Within DFT (r2SCAN), C on N's site next to interstitial H in wurtzite AlN (space group P63mc) (charge +1, Cs symmetry, local vibrational mode: the highest of 2, mainly a stretch of C-H) is found to have a deuterium isotopic shift Δν in the harmonic approximation (D substituted for the defect H) of -787.7 cm^-1, a harmonic isotopic frequency ratio ω_H/ωD (D substituted for the H atom of the defect) of 1.361 and a change in harmonic wavenumber when the defect's carbon-12 atom is replaced by carbon-13 of -8.8 cm^-1.

A Ga atom (bonded to 4 N at 1.91 to 1.96 Å; 3.7 Å from the defect's centre; 3.6 Å into the Al0.25Ga0.75N from the interface at the N face (000-1) of GaN) at interstitial H (charge -1; 0.3 Å into the Al0.25Ga0.75N from the interface at the N face (000-1) of GaN) in a stack of commensurately strained Al₀.₂₅Ga₀.₇₅N on (0001) GaN was studied in HSE06 ΔSCF (remark: atoms' shifts narrowly missed their lab check; one small model of the interface; the alloy is an ordered stand-in; includes this model's interface dipole), where its Ga 2p CLS vs. the mean BE in the defect-free GaN interior equals -0.40 eV.

gaseous BMe3(PMe3) (name: trimethyl(trimethylphosphine)boron) was studied in binary-encounter-Bethe (BEB) theory on G0W0 levels//ωB97X-D3(BJ) (remark: not checked against measurements), where its ionization rate constant Kiz for Maxwellian electrons at Te = 2 eV equals 6.9e-16 m³/s, its ionization rate constant Kiz for Maxwellian electrons at Te = 3 eV equals 5.6e-15 m³/s, its ionization rate constant Kiz for Maxwellian electrons at Te = 5 eV equals 3.6e-14 m³/s and its ionization rate constant Kiz for Maxwellian electrons at Te = 10 eV equals 1.9e-13 m³/s.

Within r2SCAN+rVV10//rev-vdW-DF2, the reaction Ru(CH2CHCHCH2)(PhEt)* → Ru(CH2CHCHCH2)* + PhEt* on Ru(10-15) precovered with 5.9 O per nm² (1.69 nm² cell, PhEt: ethylbenzene) (remark: the same calculation in rev-vdW-DF2 missed its lab check on clean surfaces' barriers; the layer rearranges into a higher form than its reference, and a lower one may exist; the search may have missed a lower arrangement of the layer; a lower path, on which other bonds change too, may exist; the clean surface's value is doubtful; only an estimate, as no saddle converged) is found to have a transition-state destabilization relative to the clean surface, both energies referenced to the gas (positive = less stable) of 2.22 eV.

Within r2SCAN molecular dynamics, the recoil ejection of SiI from the surface of (111)-oriented Si slab terminated with one H per top atom and then given 7.8 I-for-H substitutions per nm² (kick along the outward normal to the group SiI as a whole, which has 3 Si-Si bonds to the surface and whose Si lies 2.45 Å below the highest atom, 1.15 nm² cell at 0 K, one trajectory after a recoil of 29.07 eV, the departing fragment being the kicked atoms with any ligands that hung on them, less any that have broken away) is found to have a maximum decelerating force on the outgoing fragment of 3.99 eV/Å and a rise of the departing fragment at the greatest force of 1.05 angstrom.

a single Al adatom at a densely packed step edge of Ir(100) was studied in transition-state theory on r2SCAN+rVV10 (remark: this method missed its lab check on barriers), where its terrace site-to-site jump frequency per path at 25 °C equals 1.7e-07 s⁻¹, its terrace site-to-site jump frequency per path at 100 °C equals 0.0015 s⁻¹, its terrace site-to-site jump frequency per path at 250 °C equals 48 s⁻¹ and its terrace site-to-site jump frequency per path at 400 °C equals 15000 s⁻¹.

Within PBEsol on HSE06 geometries, Al on Zr's site next to Ga on Hf's site in HfZrO4 (space group Pc) (polar orthorhombic phase, Hf and Zr in alternate (001) planes, charge -1, spin 1/2, about C1 symmetry, nucleus: Zr with 7 O at 2.01 to 2.42 Å, 2.42 Å from the atom with the most spin) (remark: this charge is never the stable one; the isotropic part lacks core polarization) is found to have an anisotropic component (A∥ − A_iso)/2 of the ⁹¹Zr hyperfine tensor of 0.19 MHz.

Within PBEsol (partly with r2SCAN force constants) + T-matrix and Boltzmann transport, Au on Ga's site in wurtzite GaN (space group P63mc) (charge -2, no free-carrier scattering, 1e20 defects/cm³, averaged over directions) (remark: the same calculation in r2SCAN missed its lab check on dopants that give free carriers; the defect's scattering is probably a little low; from a small supercell, whose images affect the defect strongly; rough, as an atom is too loosely held to be harmonic) is found to have a lattice thermal conductivity reduction at 300 K of 71 % and a defect contribution to the thermal resistivity at 300 K of 11 m K/kW.